r²SCAN gives InAlP2 (P-4m2) with Si on 12.5% of the In sites (1.4×10²¹ cm⁻³) (ordered alloy, periodic array of neutral dopants, at the undoped r2SCAN lattice, no spin-orbit coupling) (remark: not checked against measurements) an E$_{c}$(0.21 of Γ→Z) − E$_{CBM}$ in the undoped host of 0.133 eV, a doping-induced change in the energy of the conduction valley at 0.21 of the way along Γ→Z relative to the CBM of -0.012 eV, an energy of the R conduction valley above the CBM, undoped host of 0.264 eV and a doped-minus-undoped energy of the conduction valley at R relative to the conduction band edge of -0.109 eV.
r²SCAN predicts that P-4m2 InAlP$_{2}$ doped with 1.4×10²¹ cm⁻³ C (12.5% of the Al sites) (ordered-alloy crystal, periodically repeated neutral dopant, fixed undoped r2SCAN cell, mirror-only (m) site, no spin–orbit coupling) (remark: not checked against measurements; another form is close in energy, and other methods may prefer it) has an E$_{c}$(0.21 of Γ→Z) − E$_{CBM}$ in the undoped host of 0.134 eV and an energy of the R conduction valley above the CBM, undoped host of 0.267 eV.
TASK on r²SCAN geometries predicts that Te_P-doped InAlP$_{2}$ (P-4m2) at 1.56% site fraction, 3.4×10²⁰ Te/cm³ (ordered alloy, neutral dopants in a periodic supercell, undoped r2SCAN lattice parameters, without SOC) (remark: not checked against measurements) has an E$_{c}$(0.21 of Γ→Z) − E$_{CBM}$ in the undoped host of 0.109 eV, a doping-induced change in the energy of the conduction valley at 0.21 of the way along Γ→Z relative to the CBM of 0.014 eV, an energy of the R conduction valley above the CBM, undoped host of 0.103 eV and a doped-minus-undoped energy of the conduction valley at R relative to the conduction band edge of 0.018 eV.